First-principles data

SiH$_3$OC(CF$_3$)(CHC(CF$_3$)(O)) adsorbed on the Cu (111) facet was studied in rev-vdW-DF2, where its longest C-F bond length within the adsorbate equals 1.37 Å.
Within optB88-vdW//rev-vdW-DF2, the reaction CH2CHCHCH* + O* → CH2CHCHC* + OH* on Rh(111) (remark: the same calculation in rev-vdW-DF2 missed its lab check) is found to have an activation barrier from the separately adsorbed reactants of 1.37 eV.